Calculated properties

| crystal | space group | case | method | result |
|---|---|---|---|---|
| tetragonal PbAl2HfO6 (lead aluminum hafnium oxide) | P4/mmm | - | MACE-MPA-0+D3(BJ) (machine-learned potential) | volume per atom 10 Å3/atom |
| tetragonal ordered Ta0.5Nb0.5Co3 | P4/mmm | -2% uniaxial strain along [100] | DFT-LDA | volume per atom 11 Å3/atom |
| monoclinic RuCoSn2 intermetallic | P21 | - | DFT (PBE) | volume per atom 17 Å3/atom |
| Bi2Te2Se | - | sheet, +2% biaxial strain in its plane | LDA+SOC | calculated electronic band gap 0.3 eV |
| NbVN2 | Pmm2 | - | DFT (r2SCAN) | cell length a 2.769 Å; lattice parameter b 2.860 Å; c lattice constant 4.922 Å; density 7.320 g cm⁻³; mean nearest-neighbour (NN) spacing 2.132 Å |
| hexagonal ZrScInC (zirconium scandium indium carbide) | P-6m2 | - | PET-OMat-S (machine-learned potential) | ΔH_f -0.7 eV atom⁻¹ |
| triclinic Na2CaZrO4 (sodium calcium zirconium oxide) | P-1 | - | MACE-MPA-0+D3(BJ) (machine-learned potential) | volume per atom 13 Å3/atom |
| HfZrGe2Se8 | C222 | - | DFT (PBEsol) | ΔH_f -0.5 eV atom⁻¹ |